Simulation summary

formula	symmetry	system	method	result
CoNi<sub>2</sub>B	Cmcm, #63	-	PBEsol+DMFT	largest local d moment surviving at long times in the paramagnet 0.597 μB; highest instantaneous on-site magnetic moment of the d electrons 1.523 μB; mass enhancement m*/m 1.833
VCrB2	Amm2	neutral B vacancy (site 2 of 2), 28-atom cell	HSE06 hybrid DFT	electronic DOS in a window of about ±0.4 eV centered on the Fermi energy 0.321 states/eV per atom